Calculated properties

Ag1 Cu1 Ni2 Pd4(103) [P4/mmm] by DFT-r2SCAN → E_surf 1.6 J/m^2